HSE06 predicts that CdZrN2 (R-3m, No. 166) has an average electron effective mass of 0.77 m_0.